Simulation summary

crystal & case & method & remark & N_α − N_β at R = 0.4 Å \\
\hline
an isolated pair of neutral Sn and Hg atoms & lowest electronic state found, spin-unrestricted & scalar-relativistic LDA & unlike r2SCAN's & 0.00 \\